First-principles data

Cs2VF2I4 in I4/mmm / r²SCAN / net spin moment 0.1 Bohr magnetons per atom
MnCoPd2Cu8 in I4mm / r²SCAN / net spin moment 0.5 Bohr magnetons per atom
Y6Co4AgAu in I4/mmm / HSEsol / net spin moment 0.3 Bohr magnetons per atom
YPt2Ni in P4/mmm / WC / net spin moment 0.1 Bohr magnetons per atom
RuCo2NiSi2 in P3m1 / HSE03 / net spin moment 0.6 Bohr magnetons per atom
CoPt3Cu4 in C2/m / r²SCAN / net spin moment 0.3 Bohr magnetons per atom
Li14Mn2O9 in P-3, under biaxial strain of +3% in the (0001) plane, other dimensions fixed / PBEsol+U / net spin moment 0.4 Bohr magnetons per atom
IrCoIn2 in P4/mmm / rSCAN / net spin moment 0.2 Bohr magnetons per atom
Ti4CrN4 in I4/m / PBEsol+SOC / net spin moment 0.1 Bohr magnetons per atom
SmHO2 in P2_1/m / r²SCAN / net spin moment 1.2 Bohr magnetons per atom
CmS2 in P2_1/m, uniaxially strained by -1.6% along [001] / HSE06 / net spin moment 0.0 Bohr magnetons per atom
UIr2Ge2 in I4/mmm, +1% biaxial strain in the (001) plane / HSE06 (remark: not the ground state) / net spin moment 0.6 Bohr magnetons per atom
BaCuMnS3 in P2_1/m / PBEsol / net spin moment 0.7 Bohr magnetons per atom
Fe2Pd3Ni3 in Pmmm, ε_biax = -1% in the (001) plane / r²SCAN+rVV10 / net spin moment 1.2 Bohr magnetons per atom
RbCrSe2O8 in P-3 / PBEsol / net spin moment 0.2 Bohr magnetons per atom
Fe3CuN in Pm-3m / PBEsol / net spin moment 0.9 Bohr magnetons per atom
Fe2Pt2PdNi2 in C2/m / r²SCAN / net spin moment 1.2 Bohr magnetons per atom
Cd3MnTe4 in R3m / PBEsol / net spin moment 0.6 Bohr magnetons per atom
Co5PdMn2 in R3m / r²SCAN / net spin moment 2.1 Bohr magnetons per atom
Co in P4132, -1.2% biaxial strain in the (001) plane / PBEsol / net spin moment 1.6 Bohr magnetons per atom; vs experimental value: unstrained Co (P63/mmc): saturation moment per atom 1.7 μB (bulk)
Co4AgFe in Pmm2 / LDA / net spin moment 1.5 Bohr magnetons per atom
MgRhCo2C in P4/mmm, ε_biax = +0.75% in the (001) plane / LDA (remark: doubtful: the smearing may have much effect on the result) / net spin moment 0.1 Bohr magnetons per atom
Na2MnS2 in Ibam, at the lattice parameters of Na2CoS2 / optB88-vdW / net spin moment 1.0 Bohr magnetons per atom
LaNiO2 in P4/mmm, at 5 GPa / OFR2 / net spin moment 0.2 Bohr magnetons per atom